crystal & space group & system & method & result \\
\hline
(001) thallium(I) tellurite surface & P2_1/c & - & r2SCAN+rVV10 & ionisation energy 5.14 eV \\
SnSi2O6 & C2/c & - & r2SCAN+rVV10 & magnetization M 0.00 Bohr magnetons per atom \\
titanium nitrate & P2_1/c & - & HSE06 & theoretical energy gap 4.69 eV \\
NiRh2InB & P4/mmm & (101) surface, no spin & r²SCAN & vacuum work function 4.30 eV \\